Calculated properties

At the optB88-vdW level, Zn2Pb3SeTe4 in R3m shows a conduction-band effective mass of 0.50 m0.